Calculated properties

With LAK on r2SCAN geometries, we obtain for a Ga atom (bonded to 6 O; 3.91 Å from the defect) at an O vacancy (charge +2; the missing O was bonded to 1 In, 1 Ga and 1 Zn; nearest metals Ga at 2.2 Å, In at 2.3 Å, Zn at 2.3 Å, Zn at 2.7 Å and Zn at 3.2 Å) in amorphous InGaZnO4 (cooled at 3 K/ps) (remark: such values missed their lab check; a learned potential made the glass) a ⁷¹Ga quadrupolar coupling constant C_Q of 8.9 MHz.